| Compound | Space group | System | Functional | Remark | Result |
|---|---|---|---|---|---|
| C diffusion along the Σ5 (210)[001] symmetric tilt grain boundary in fcc Ir | - | - | PBEsol | the same calculation in r2SCAN missed its lab check | migration barrier of the interstitial C (along [001]) 1.04 eV; migration barrier of the interstitial C (along [1-20]) 1.46 eV |
| MgO | Fm-3m | F on O's site next to interstitial H, charge +1, spin 1/2, about C3v symmetry, nucleus: F with 1 H at 1.98 Å and 3 Mg at 2.05 Å, part of the defect, 1.98 Å from the atom with the most spin | HSE06 | this charge is never the stable one; in a test radical the isotropic part was over 25% off the all-electron value | isotropic ¹⁹F hyperfine coupling a 537 MHz; axial ¹⁹F hyperfine coupling b (A∥ = a + 2b) 92.6 MHz |
| NH2-covered α-cristobalite SiO2(101) (coverage 4.9 nm⁻²) | - | reaction N-H* + ZrCp(NMe2)3 → N-Zr(C5H5)(NMe2)2* + HNMe2 (first ligand exchange), computational cell spanning 1.63 nm^2 | rev-vdW-DF2//r2SCAN+rVV10 | r2SCAN+rVV10 missed its lab check on barriers; the surface is metastable, as it has a lower form | activation barrier (from the adsorbed state) 0.47 eV; transition-state energy (relative to the separated reactants) -0.34 eV; reverse barrier (from the adsorbed products) 0.46 eV; overall barrier (largest rise from any state to a later one, desorption included) 0.47 eV |
| ligand-exchange pathway from MoH(O)2Br + SiH4 to MoH2(O)2 + SiH3Br in the gas phase | - | - | ωB97M-V//ωB97X-D3(BJ) | not checked against measurements | reaction enthalpy at 298 K 65.0 kJ/mol; Gibbs energy of reaction at 100 °C and 1 bar 62.6 kJ/mol; Gibbs energy of reaction at 200 °C and 1 bar 61.9 kJ/mol; Gibbs energy of reaction at 300 °C and 1 bar 61.2 kJ/mol; Gibbs energy of reaction at 400 °C and 1 bar 60.5 kJ/mol |
| HfZrO4 | Pc | Sb on Hf's site, net spin 0 μB at charge +1 and 1 μB at charge 0 | r2SCAN | one charge is never the lowest (negative U); such barriers missed their lab check, and real ones can be far lower | Marcus capture barrier (electron capture at charge +1) 0.03 eV |
| (001)Si/Al2O3 structure | - | O atom (bonded to 3 Al at 1.87 to 1.90 Å; 5.0 Å from the defect's centre; 4.5 Å into the amorphous Al2O3 from the other interface) at an O vacancy (charge +2; 6.7 Å into the amorphous Al2O3 from the interface) in a stack | HSE06 | one small model of the interface; includes a wider rearrangement of the stack; atoms move off their sites | intrinsic-atomic-orbital (IAO) charge of O (ground state) -0.88 e |
| gas-phase protolysis Ru(CH3)Cp(CO)2 + CH3OH → Ru(CH3O)(CH3)(CO)2 + CpH | - | - | PW6B95-D3(BJ)//ωB97X-D3(BJ) | the same calculation in ωB97M-V missed its lab check on activation energies; the saddle lies below the separated products | activation enthalpy at 298 K (from separated reactants, singlet path) 132.3 kJ/mol |
| amorphous GaZnO_x (Ga/Zn = 5/1) | - | Ga atom (neighbours O at 1.82, 1.82, 1.88 and 1.88 Å; nearest metal Ga at 3.03 Å; 3.62 Å from the defect) at an O vacancy holding two H (charge +1; as two H on metals; the missing O was bonded to 2 Ga and 1 Zn; nearest metals Ga at 1.8 Å, Ga at 2.2 Å, Zn at 2.3 Å, Ga at 2.9 Å and Ga at 3.2 Å) | r2SCAN | a learned potential made the glass; the structure isn't a minimum in HSE06; this method's Ga and In couplings were 30 to 70% too small in two measured radicals; the isotropic part lacks core polarization; this form is never the stable one in HSE06 | isotropic ⁶⁹Ga hyperfine coupling -8.4 MHz; principal ⁶⁹Ga hyperfine value (smallest in size) -7.5 MHz; principal ⁶⁹Ga hyperfine value (middle in size) -8.4 MHz; principal ⁶⁹Ga hyperfine value (largest in size) -9.3 MHz |
| rutile GeO2 (P42/mnm) with Mo on 6.25% of the Ge sites (2.2×10²¹ cm⁻³) | - | periodic array of neutral dopants, at the undoped r2SCAN lattice, no spin-orbit coupling | HSE06 on r2SCAN geometries | not checked against measurements | share of the conduction band edge on Mo 0.8 %; spin splitting of the conduction band edge (minority minus majority) 0.022 eV |
| bare Ge(111), with adatoms and rest atoms (2×2) | - | etch step CH2F2(g) → CH2F (on 1 Ge) + F (on 1 Ge) (CH2F2 breaking its C-F bond), 1.66 nm² cell | HSE06-D3(BJ)//r2SCAN+rVV10 | not checked against measurements | activation barrier (from the adsorbed state) 1.41 eV; transition-state energy (relative to the separated reactants) 1.18 eV; reverse barrier 2.64 eV; overall barrier (largest rise from any state to a later one) 1.41 eV |
| aluminum at the coincidence-lattice interface of molybdenum (110) with the nitrogen-terminated (0001) face of WC-type TaN | - | solute coverage 1 atom per 1.05 nm², 15:14 coincidence cell, 0.4° rotation, TaN strained 1.4% and -0.7% | r2SCAN | this method missed its lab check; an idealized interface, with no sites tried inside the TaN; the fracture surfaces are metastable | Rice-Wang change in the work of separation per solute atom (negative if embrittling) (solute on the TaN fracture surface) -1.36 eV; change in the work of separation per area (solute on the TaN fracture surface) -0.21 J/m² |
| the reaction CH2CHCH2* → CH2CCH2* + H* on Ni-terminated δ-Ni2Si(100) (axes b < a < c) precovered with 1.9 Cl per nm² | - | 1.05 nm² cell | rev-vdW-DF2 | this method missed its lab check on clean surfaces' barriers | activation barrier from the adsorbed reactant 1.25 eV; energy of the transition state less that on the clean surface, both relative to the gas 0.13 eV |
| the reaction NH3* → NH2* + H* on Mo(321) precovered with 6.3 I per nm² | - | 1.11 nm² cell | harmonic transition-state theory on r2SCAN+rVV10//rev-vdW-DF2 | the same calculation in rev-vdW-DF2 missed its lab check on clean surfaces' barriers; the barrier may be too high, as the path starts above the reactants' lowest state; the layer rearranges into a higher form than its reference, and a lower one may exist; any barrier to entering the layer is left out | log10 of the reaction probability per collision from the gas (300 °C, if the layer doesn't block it) -2.4 |
| non-crystalline In–Ga–Zn oxide with [In]:[Ga]:[Zn] = 2:1:2 | - | In atom (bonded to 4 O; 3.83 Å from the defect) at an O vacancy holding one H (charge -1; as H on metal; the missing O was bonded to 1 In, 1 Ga and 1 Zn; nearest metals Ga at 1.8 Å, Zn at 1.9 Å, Zn at 2.5 Å, In at 2.7 Å and Ga at 3.6 Å) | HSE06 on r2SCAN geometries | such values missed their lab check, which had only other elements; a learned potential made the glass; it may ionize in a larger cell; metals trap two of the electrons, and in HSE06 such forms are almost never as stable as charge +1 | quadrupole coupling C_Q of ¹¹⁵In 231 MHz |
| the reaction CCHCH2CHCCHCO* → CHCCHCH2CHC* + CO* on Pt(111) | - | - | r2SCAN+rVV10//rev-vdW-DF2 | not checked against measurements | reaction energy (each species adsorbed separately) -0.38 eV |
| RuSi | Pm-3m | Ar trapped at a vacancy of Si | r2SCAN+rVV10 on rescaled r2SCAN geometries | not checked against measurements; the small cell strains the interstitial, raising its energy | log10 of the vacancies per host atom needed to trap half of the Ar (100 °C) -87.2; log10 of the vacancies per host atom needed to trap half of the Ar (400 °C) -47.9; log10 of the vacancies per host atom needed to trap half of the Ar (800 °C) -29.6 |